First-principles data

With r2SCAN, we obtain for CaPd₂Sn intermetallic in P6₃/mmc, No. 194 a magnitude of e²qQ/h at the Pd site of 55.5 MHz, a highest ν_NQR(Pd) of 16.7 MHz, an electric field gradient Vzz at Sn of 19.5 ×10²¹ V/m² and a η of the EFG at Sn of 0.00. With r2SCAN, we obtain for Pb₂P₂S₆ in P2₁/c, No. 14 an elastic stiffness constant C44 of 22.4 GPa, an elastic stiffness constant C55 of 21.4 GPa, an elastic stiffness constant C66 of 16.5 GPa, an elastic stiffness constant C15 of -1.7 GPa, an elastic stiffness constant C25 of 0.3 GPa and an elastic stiffness constant C35 of 1.6 GPa. With r2SCAN+U+rVV10, we obtain for CrOBr in Pmmn, No. 59 an average electron effective mass of 1.60 m0. With r2SCAN, we obtain for AuTi₄PN₂ in P6̄m2, No. 187 an elastic stiffness constant C11 of 318 GPa, an elastic stiffness constant C12 of 117 GPa, an elastic stiffness constant C13 of 133 GPa, an elastic stiffness constant C33 of 365 GPa and an elastic stiffness constant C44 of 92.4 GPa.